Calculated properties

Crystal; Space group; Method; Remark; net magnetization [μB per atom]
Ga2Mg2O3; P21/m, monoclinic; r2SCAN meta-GGA; -; 0.00
B6Mn23; Fm-3m, cubic; r2SCAN meta-GGA; the magnetic order is undecided; 0.23
BLaNi; C2/m, monoclinic; r2SCAN meta-GGA; -; 0.00
CoC4; Fmmm; r²SCAN+rVV10; the magnetic order is undecided; 0.15
CaI4Li4Se; I4/mmm, tetragonal; r2SCAN meta-GGA; -; 0.00
MnScSe12Ti4; P-31m, trigonal; r²SCAN+rVV10; the magnetic order is undecided; 0.00
Ba2Mg3O5; Pmmm; r2SCAN meta-GGA; -; 0.00
Nb4B; Pmc21; r2SCAN meta-GGA; -; 0.00